Simulation summary

According to PBEsol, InBr in Pm-3m has an effective mass of electrons of 0.12 m₀.